orthorhombic ferric niobate (FeNbO4) in P2_12_12, No. 18, (011) surface
functional: r2SCAN+U
surface energy: 0.94 J/m²

monoclinic TaKSb2O6(100) slab in Pc, No. 7
functional: r²SCAN
remark: may be polar
surface energy: 0.36 J/m²

LuCuZnAs2 in Pnma, (201) surface
functional: r²SCAN
surface energy: 0.71 J/m²

monoclinic Al2GaP3(33-1) slab in Cc, No. 9
functional: r²SCAN
surface energy: 1.00 J/m²

tetragonal CuNdSb2(201) slab in P4/nmm, No. 129
functional: r²SCAN
surface energy: 0.86 J/m²

trigonal Mo2V(10-12) slab in P-3m1, No. 164
functional: r²SCAN
surface energy: 3.24 J/m²

orthorhombic TiSc3N4(201) slab in Cmmm, No. 65
functional: r²SCAN
surface energy: 1.35 J/m²

Bi2Mn2O7 in Fd-3m, (211) surface
functional: r2SCAN+U
remark: perhaps lowered by a distortion
surface energy: 0.90 J/m²

orthorhombic Ni5PrP2(100) slab in Immm, No. 71, spin-paired calculation
functional: r²SCAN
surface energy: 1.56 J/m²

orthorhombic HfCuRbS3(011) slab in Cmcm, No. 63
functional: r²SCAN
surface energy: 0.48 J/m²

orthorhombic RuNiTaB2(112) slab in Imm2, No. 44, spin-paired calculation
functional: r²SCAN
surface energy: 2.54 J/m²

CoSbTe in Pca21, (001) surface, no spin
functional: r²SCAN
surface energy: 0.81 J/m²

cubic ZnMg31O32(100) slab in Pm-3m, No. 221
functional: r²SCAN
surface energy: 1.08 J/m²

rhombohedral NiTiB2O6(0001) slab in R-3, No. 148
functional: r2SCAN+U
surface energy: 1.06 J/m²

tetragonal ZnSb2(101) slab in P4_32_12, No. 96
functional: r2SCAN+rVV10
surface energy: 0.61 J/m²

triclinic NiTl2As4Se8(012) slab in P-1, No. 2, spin-paired calculation
functional: r2SCAN+rVV10
surface energy: 0.21 J/m²